Computed values

* pristine Cu(111) after an uptake of 4.6 I atoms nm⁻², recoil ejection of I from the surface, topmost I, bonded to 3 Cu atoms of the slab, initial velocity along the outward normal, 0.66 nm² supercell, T = 0 K: r2SCAN mean I–Cu anchoring bond length, pre-kick 2.66 Å, atoms-in-molecules (AIM) charge on the kicked I before the impulse -0.29 e, mean Bader charge on the bonded Cu neighbors before the kick 0.07 e